Compound & Space group & System & Theory & Remark & Substitution energy [eV] \\
\hline
Pt5Ni7 & C2/m & Pd substituting for Ni (site 2 of 3), 1 in 21 & r²SCAN & - & 0.13 \\
Pb4SnS4Se & C2 & Al substituting for Sn, 1 in 5 & GGA-PBEsol & doubtful: it relaxed to a cell whose proportions differ from the given one's by over 8% & -0.51 \\
Ag5Cu & Amm2 & Pt substituting for Cu, 1 in 6 & r²SCAN & - & -0.61 \\
ZrSnS3Se & Pmn21 & In substituting for Sn, 1 in 4 & rVV10 & - & 0.34 \\
ordered Hf0.5Ti0.5Se2 & No. 10 & Ta incorporated on the Ti sublattice (Ta_Ti), substituted fraction x = 1/4 & MS-PBEl & doubtful: it includes the strain energy of another functional's geometry & 1.41 \\
Ni3Ti-type TiPd3 & - & W incorporated on the Pd sublattice (W_Pd) (site 2 of 2), substituted fraction x = 1/36 & r²SCAN+D3(BJ) & doubtful & 2.48 \\
Fe2B & I4/mcm & Pd substituting for Fe, 1 in 16 & PET-OMat-S (machine-learned potential) & - & 1.02 \\
BaCaCdSb2 & No. 36 & Hg incorporated on the Cd sublattice (Hg_Cd), substituted fraction x = 1/6 & GGA-PBEsol & - & 0.15 \\
AgCNS & No. 58 & Cd incorporated on the Ag sublattice (Cd_Ag), substituted fraction x = 1/8 & HSE & - & 0.94 \\
K3Ta2PbO9 & P-3m1 & Y substituting for K (site 1 of 2), 1 in 6 & r²SCAN+SOC & - & -7.64 \\
Cd2HgSeTe2 & C2 & P substituting for Te, 1 in 8 & PET-MAD-S 1.6 (machine-learned potential) & - & 1.09 \\
Zr5Te4 & I4/m & Lu substituting for Zr (7-fold site), 1 in 15 & PET-MAD-S 1.6 (machine-learned potential) & - & -0.24 \\
Y8Ge3TeSe4 & No. 166 & S incorporated on the Se sublattice (S_Se) (site 1 of 2), substituted fraction x = 1/8 & PET-MAD-S 1.6 (machine-learned potential) & - & -0.45 \\
Y2BiO2 & No. 139 & Re incorporated on the Y sublattice (Re_Y), substituted fraction x = 1/10 & WC & doubtful: it includes the strain energy of another functional's geometry & 8.58 \\
LiBeSb & No. 36 & Hg incorporated on the Li sublattice (Hg_Li), substituted fraction x = 1/8 & GGA-PBEsol & - & 2.52 \\
CdZn2S3 & P63mc & Al substituting for Zn (site 2 of 2), 1 in 16 & GGA-PBEsol & - & 0.75 \\
Y2RuNi & P4/mmm & La substituting for Y, 1 in 16 & MACE-MPA-0 (machine-learned potential) & - & 0.40 \\
Zr3NbCu2 & No. 123 & Ta incorporated on the Nb sublattice (Ta_Nb), substituted fraction x = 1/4 & HSE & doubtful: it includes the strain energy of another functional's geometry & -0.23 \\
Ba3V2O8 & R-3m & Rb substituting for Ba (6-fold site), 1 in 6 & GGA-PBEsol & - & 5.26 \\
cubic gallium nitride & - & Cu incorporated on the Ga sublattice (Cu_Ga), substituted fraction x = 1/16 & GGA-PBEsol & - & 4.18 \\
Ga3Al2BAs6 & P1 & Cd substituting for Al (site 1 of 2), 1 in 4 & PET-MAD-S 1.6+D3(BJ) (machine-learned potential) & - & 1.51 \\
B2 ruthenium aluminide & No. 221 & Cu incorporated on the Al sublattice (Cu_Al), substituted fraction x = 1/16 & HSE & - & 2.85 \\
ordered Ge0.6Si0.4 & No. 15 & In incorporated on the Ge sublattice (In_Ge) (site 1 of 3), substituted fraction x = 1/18 & vdW-DF3-opt2 & doubtful: it includes the strain energy of another functional's geometry & 1.03 \\
cesium tetraiodocadmate & No. 11 & Al incorporated on the Cd sublattice (Al_Cd), substituted fraction x = 1/4 & GGA-PBEsol & - & 1.07 \\
Sr2Ag & No. 12 & K incorporated on the Sr sublattice (K_Sr) (3-fold site), substituted fraction x = 1/24 & BEEF-vdW & doubtful: it includes the strain energy of another functional's geometry & 0.54 \\
TiTaCr4 & No. 216 & Zr incorporated on the Ti sublattice (Zr_Ti), substituted fraction x = 1/4 & DFT-LDA & - & 0.47 \\
pentatitanium trisilicide & No. 193 & Li incorporated on the Ti sublattice (Li_Ti) (15-fold site), substituted fraction x = 1/20 & GGA-PBEsol & - & 1.69 \\
LuPo & Fm-3m & La substituting for Lu, 1 in 16 & GGA-PBEsol & - & -1.10 \\
Sn2PtS3Se3 & No. 156 & Sb incorporated on the Sn sublattice (Sb_Sn) (site 2 of 2), substituted fraction x = 1/8 & DFT-LDA & doubtful: it includes the strain energy of another functional's geometry & 0.83 \\
tetragonal CuRbC$_{2}$ & #131 & K-for-Rb substitution, 1 in 8 & r²SCAN+D4 & - & 0.02 \\
SrMgPdAg & No. 160 & Cu incorporated on the Pd sublattice (Cu_Pd), substituted fraction x = 1/8 & r²SCAN+rVV10 & - & 1.20 \\
LaAuSTe & No. 57 & As incorporated on the S sublattice (As_S), substituted fraction x = 1/8 & TM & doubtful: it includes the strain energy of another functional's geometry & 2.17 \\